When the reaction SiH3CH3* → CH3* + SiH3* on Si-terminated IrSi(011) (axes b < a < c) precovered with 2.5 CH2CHCH2 per nm² (simulation cell of 1.57 nm² in the surface plane) is calculated with harmonic transition-state theory on rev-vdW-DF2 (remark: this method missed its lab check on clean surfaces' barriers; the layer rearranges into a higher form than its reference, and a lower one may exist), the log10 of the reverse reaction rate per site in s⁻¹ at unit coverages and 300 °C is -15.5. We ran transition-state theory on RPBE//r2SCAN+rVV10 on the etch step SF6(g) → 2 F (each on 2 Hf) + SF4 (on 1 O), with the surface's O-Hf formed, and Hf-O parted (SF6 breaking its S-F bond) on HfO$_2$(001) (monoclinic phase, bare surface) (lateral cell area of 1.06 nm²) (remark: not checked against measurements; the surface is metastable, as it has a lower form) and found that its log10 of the reaction rate per free site (s⁻¹) from the gas at 1 Torr and 25 °C is -18.1, its log10 of the reaction rate per free site (s⁻¹) from the gas at 1 Torr and 250 °C is -8.8 and its log10 of the reaction rate per free site (s⁻¹) from the gas at 1 Torr and 600 °C is -3.6. We ran r2SCAN+rVV10//rev-vdW-DF2 on CH$_2$CH$_2$OH/Ru(0001) precovered with p-cymene at a density of 0.6 nm⁻² (1.59 nm² cell, cymene: p-cymene) (remark: the same calculation in rev-vdW-DF2 missed its lab check on clean surfaces; the clean surface's cell may differ in width) and found that its shift in adsorption energy vs. the clean surface (positive if weaker) is 0.23 eV. We ran HSE06+D3(BJ)//r2SCAN+rVV10 on an isolated Zn adatom on hydroxylated α-Al$_2$O$_3$(0001) with 15.3 bridging OH per nm² (no chemical reaction with the support) (remark: the same calculation in r2SCAN+rVV10 missed its lab check) and found that its adatom adsorption energy vs. free atom, sign chosen so that positive means bound is 0.36 eV. When interstitial Sn in amorphous ZrO$_2$ (Fermi energy at midgap) is calculated with r2SCAN meta-GGA (remark: not checked against measurements; a learned potential made the glass), the energetically favoured charge state is 4 e. When the H-Zn pair ($\mathrm{H_{i}}$–$\mathrm{Zn_{Al}}$) in wurtzite aluminum nitride (charge +1, spin 1/2, about Cs symmetry, nucleus: Al with 4 N at 1.87 to 1.90 Å, 1.9 Å from the atom with the most spin, mean of 2 alike) is calculated with PBEsol on HSE06 geometries, the quadrupole coupling constant C$_Q$(²⁷Al) is 2.29 MHz and the Voronoi atomic spin population ρ is 0.001 electrons. When adsorbed CH$_2$CCHC(CH$_2$)O on the Al/Cu-terminated (001) facet of the η2 phase of CuAl (lattice parameters a > c > b) is calculated with optB88-vdW//rev-vdW-DF2 (remark: the same calculation in rev-vdW-DF2 missed its lab check), the formation energy relative to CH$_4$(g), H$_2$O(g) and H$_2$(g) is 4.20 eV. When the reaction Cu(P(CH3)3)Cp(g) + 1/2 CH3CH2OH(g) → Cu(s) + CpH(g) + P(CH3)3(g) + 1/2 CH3CHO(g) is calculated with RPBE//rev-vdW-DF2 (remark: this method missed its lab check, putting depositions too far uphill), the electronic contribution to the reaction energy is 0.02 eV, the Δ$_r$G at 200 °C, p$_i$ = 1 bar for every gas is -0.74 eV, the Δ$_r$G at 300 °C, p$_i$ = 1 bar for every gas is -0.87 eV and the Δ$_r$G at 400 °C, p$_i$ = 1 bar for every gas is -1.00 eV. We ran r2SCAN+rVV10 on the band of the Si-O stretch of OH bonded to Si (mixed with the rock of CH3 bonded to Si; 2 modes per cell) at the reacting site after the step O-H* + SiMe3(NMe2) → O-SiMe3* + HNMe2 on 4H-SiC(0001), with one OH on each top Si atom (1.0 nm² cell) (remark: an idealized termination; the product may have lower forms) and found that its mean harmonic wavenumber weighted by IR intensity is 868 cm-1 and its harmonic frequency with H replaced by D is 810 cm-1. We ran r2SCAN meta-GGA on the O-Mg pair ($\mathrm{O_{P}}$–$\mathrm{Mg_{Ga}}$) in cubic gallium phosphide (Cs-symmetric defect, net charge -2) and found that its ⟨d(O–Ga)⟩ (defect O, 2 neighbors, 64-site cell, 1 k-point) is 1.907 Å, its length of the Mg–O bond at the defect center in a supercell of 64 lattice sites with single-k-point sampling is 1.998 Å and its net spin magnetic moment is 0 Bohr magnetons. We ran ωB97M-V//ωB97X-D3(BJ) on the gas-phase protolysis RhCl(PF3)2 + (CH3)3CNH2 → Rh((CH3)3CNH)(PF3)2 + HCl (remark: this method missed its lab check on transition metals' reaction enthalpies) and found that its enthalpy change of the reaction at 298 K is 76.0 kJ/mol, its reaction Gibbs free energy (T = 100 °C, p = 1 bar) is 88.7 kJ/mol, its reaction Gibbs free energy (T = 200 °C, p = 1 bar) is 92.6 kJ/mol, its reaction Gibbs free energy (T = 300 °C, p = 1 bar) is 96.5 kJ/mol and its reaction Gibbs free energy (T = 400 °C, p = 1 bar) is 100.4 kJ/mol. We ran rev-vdW-DF2 on CH$_3$F on Al/Ru-terminated RuAl(110) and found that its adsorbate C–H bond length is 1.10 Å and its adsorbate C–F bond length is 1.42 Å. When the pre-abstraction complex for Nb(CH$_3$)$_3$Cl$_2$ + Cl → Nb(CH$_2$)(CH$_3$)$_2$Cl$_2$ + HCl (gas phase) (S = 1/2) is calculated with r2SCAN-D4//ωB97X-D3(BJ) (remark: not checked against measurements), the enthalpy relative to the separated reactants at 298 K is -54.1 kJ/mol. We ran LAK on r2SCAN geometries on an O atom (bonded to 1 In, 2 Ga and 1 Zn; 3.98 Å from the defect) at interstitial H (charge -1; as a hydroxyl; nearest metals Ga at 2.4 Å, Zn at 2.5 Å, In at 2.6 Å, Zn at 2.8 Å and Zn at 2.8 Å) in amorphous In-Ga-Zn oxide (In:Ga:Zn = 1:3:2) (remark: such values missed their lab check; a learned potential made the glass; metals trap two of the electrons, and in HSE06 such forms are almost never as stable as charge +1) and found that its ¹⁷O quadrupole coupling constant (C_Q) is -1.00 MHz. When adsorbed Co(CO)$_4$ splitting into adsorbed Co(CO)$_3$ and adsorbed CO on the Si-terminated (111) facet of CoSi$_2$, precovered with 2.7 N(CH$_3$)$_2$ nm⁻² (simulation cell of 1.12 nm² in the surface plane) is calculated with rev-vdW-DF2 (remark: this method missed its lab check on clean surfaces' barriers), the activation barrier relative to the adsorbed reactant is 0.37 eV and the transition-state level on the energy profile, with the gas-phase reactant as zero is -1.62 eV. When the reaction Si-O + H2 → Si-H + H-O of one molecule with one Si-O bond in SiO$_2$ (amorphous, densified) (at the top of the reaction barrier for one typical 1.61 Å bond, first shell of attacked Si: 4 O, of departing O: 2 Si, starting angle at O 142°) is calculated with r2SCAN+rVV10 (remark: the glass is a bond-switching model), the imaginary frequency (rest of the glass fixed) is 676 cm-1, the separation between the Si under attack and the departing O is 1.85 Å, the Si···H separation of the attacked centre and the guest molecule's attacking atom is 1.63 Å, the H(attacking)–H(transferred) distance is 1.23 Å and the distance between the leaving O and the transferred H is 1.08 Å. We ran r2SCAN meta-GGA on Cd replacing Ta in tantalum nitride (TaN) [P$\bar{6}$2m] (most stable of the symmetry-inequivalent sites) and found that its Cd Bader charge is 0.73 e, its atomic magnetic moment of cadmium is 0 Bohr magnetons, its Ω$_{rel}$ is 3.0 Å^3 and its shortest Cd-N interatomic distance is 2.20 Å. When an ordered monolayer of the amine C10H6F17N (R-NH2 → RNH2*, R = 1H,1H,2H,2H-perfluorodecyl) on bare NiAl(110) (2.89 molecules per nm², 1 per cell) is calculated with BEEF-vdW on rev-vdW-DF2 geometries (remark: this kind of calculation missed its lab check; such changes were mostly too negative), the overlayer-induced change in work function ΔW is -0.83 eV. When the etch step (*Si)GeH2(OH) + H(g) → *Si• + GeH3(OH)(g) (H• breaking the last Ge-Si back bond, from the Ge side) on (111)-oriented silicon in which every top surface atom carries one H atom (periodic slab with a lateral area of 1.15 nm²) is calculated with HSE06-D3(BJ)//r2SCAN+rVV10 (remark: its k-points omit Γ, so the gap may be too wide), the calculated electronic band gap of the thin slab prior to the step, with surface states included is 1.85 eV, the HOMO level of the slab before the etch step (E$_{vac}$ = 0) is -5.58 eV, the lowest unoccupied orbital energy of the initial slab on the absolute vacuum scale is -3.73 eV, the calculated thin-slab band gap including surface states at the transition state is 1.42 eV, the calculated band gap E$_g$ of the thin slab after reaction (surface states included, any gas-phase product removed) is 1.50 eV and the highest occupied orbital energy ε$_{HOMO}$ of the slab relative to E$_{vac}$ (post-step, any volatile product removed) is -5.30 eV. When one Hf atom on free-standing monolayer 1H-MoSe2 with two neighbouring empty Se columns is calculated with r2SCAN+rVV10 (remark: this method missed its lab check; at its deepest site the atom has taken the place of one Mo, which it pushed off), the depth of the deepest binding site below the free-atom energy (positive if bound) is 7.18 eV, the relative energy of the deepest site (zero: Hf atom in its bulk) is -0.50 eV and the relative energy of the deepest site (zero: adatom on pristine sheet) is -4.87 eV. We ran r2SCAN meta-GGA on extra O atom at an interstitial site near the amorphous SiO$_2$/amorphous InGaZnO$_4$ interface (in the amorphous InGaZnO$_4$ layer, 4.7 Å away from interface 1, +2 state bound to 1 In + 1 O + 1 Zn, -2 state to 1 Ga + 1 In + 1 Zn) (remark: one site in one model; the glass itself may hold the carrier; not converged with the cell's size; the same calculation in HSE06 missed its lab check) and found that its (0/-2) charge transition level above the VBM of amorphous InGaZnO$_4$ is 0.92 eV. We ran CCSD(T)//ωB97X-D3(BJ) on the gas-phase dissociative electron attachment e⁻ + GeH2(NMe2)2 → GeH2(NMe2)⁻ + NMe2 (remark: not checked against measurements) and found that its thermochemical threshold at 0 K is 1.56 eV. We ran RPBE//rev-vdW-DF2 on additional H atom adsorbed on the Si-terminated (110) surface of Mo$_3$Si carrying 14.8 preadsorbed H per nm² (simulation cell of 1.35 nm² in the surface plane) (remark: the same calculation in rev-vdW-DF2 missed its lab check on clean surfaces) and found that its ΔE$_{form}$, H$_2$(g) reference is -0.10 eV and its shift in adsorption energy vs. the clean surface (positive if weaker) is -0.17 eV. When the Hf-Ge pair ($\mathrm{Hf_{Zr}}$–$\mathrm{Ge_{Zr}}$) in monoclinic zirconia (charge 0, atom: Hf with 7 O at 2.04 to 2.24 Å, part of the defect) is calculated with HSE06 ΔSCF on r2SCAN geometries (remark: such values missed their lab check, which had only other elements; the frozen core may make Hf's shifts 10 to 20% too large), the Hf 4f core-level binding energy shift relative to substitutional Hf on the Zr site in charge state 0 is -0.04 eV. When the reaction N-H* + Nb(OEt)5 → N-Nb(OEt)4* + EtOH (first ligand exchange) on β-Si$_3$N$_4$(0001) terminated with 6.0 NH$_2$ and 6.0 NH groups per nm² (periodic cell with a 1.50 nm² cross section) is calculated with r2SCAN+rVV10, the highest occupied orbital energy E$_{HOMO}$ of the reacted slab (vacuum level at zero, any gaseous product desorbed) is -4.32 eV, the slab LUMO energy relative to vacuum after the reaction step (any gaseous product removed) is -1.49 eV and the Δμ$_z$ per cell (z outward, surface after the step minus surface before, any gaseous product removed) is -0.06 e Å. When a Si atom (in C6H18N3Si; bonded to 3 N, and to Pt of the surface) of reacted SiH(NMe2)3 (split into C6H18N3Si (on Pt) and H (on Pt)) on clean Pt(111) surface (θ = 0.94 nm⁻²) is calculated with r2SCAN+rVV10 (remark: other products may be lower), the shortest Si–N bond is 1.72 Å, the Si-N bond length (max) is 1.83 Å, the adsorbate–substrate bond distance d(Si–Pt) is 2.28 Å and the vertical distance above the highest heavy atom of the adsorbate-free surface is 2.2 Å. When the gas-phase dissociative electron attachment e⁻ + Se(NH2)(OtBu) → Se(NH2) + OtBu⁻ is calculated with PBE0-D3(BJ)//ωB97X-D3(BJ) (remark: not checked against measurements), the thermochemical threshold at 0 K is 0.50 eV. When the dissociation of adsorbed SiFCH3 into adsorbed SiCH3 and adsorbed F on the Si-terminated (021) surface of C49-TiSi2 (indexed with a < c < b) is calculated with r2SCAN+rVV10//rev-vdW-DF2 (remark: the same calculation in rev-vdW-DF2 missed its lab check), the activation barrier relative to the adsorbed reactant is 0.73 eV. When Cu replacing Y in cubic yttrium oxide [Ia$\bar{3}$] (charge +2, spin 1, on the Y site with 6 O at a mean 2.28 Å, about C1 symmetry, nucleus: O with 3 Y at 2.30 to 2.36 Å, with the most spin, mean of 2 alike) is calculated with HSE06 hybrid DFT (remark: a lower, rearranged state exists), the ¹⁷O isotropic hyperfine coupling constant is -21.7 MHz, the anisotropic part b of the ¹⁷O hyperfine interaction (A∥ = a$_{iso}$ + 2b) is -63.0 MHz, the oxygen-17 quadrupole coupling constant (QCC) is -15.9 MHz, the η$_{EFG}$ is 0.03, the Voronoi atomic spin population ρ is 0.874 electrons and the l = 0 projected spin population in the atom's PAW sphere is 0.012 electrons. We ran HSE06 hybrid DFT on Bi replacing Si in zircon-type ZrSiO$_4$ (remark: spin-orbit coupling matters here, and is left out; the host's gap may be too narrow; this method missed its lab check) and found that its (+1/0) charge transition level above the VBM is 2.60 eV, its (+1/0) charge transition level below the CBM is 3.86 eV, its (0/-1) charge transition level above the VBM is 2.87 eV and its (0/-1) charge transition level below the CBM is 3.58 eV. When the reactant complex of the gas-phase oxidative addition Ru(PhEt) + PH3 → RuH(PhEt)(PH2) (triplet; PhEt: ethylbenzene) is calculated with ωB97X-D3(BJ), the Σq_Hirshfeld (atoms of reactant 1) is -0.03 e and the total spin population on the atoms of the first reactant is 1.82. When Pca2₁ ZrO$_2$ with Y on 6.25% and Nb on 6.25% of the cation sites (on a (001) polar-phase template at +2% epitaxial strain, in its own energetically favored orientation, one Zr$_{28}$Y$_2$Nb$_2$O$_{64}$ quasirandom configuration) is calculated with HSE06 on r2SCAN+rVV10 geometries (remark: not checked against measurements), the calculated E$_{gap}$ (counting any defect levels) is 4.72 eV.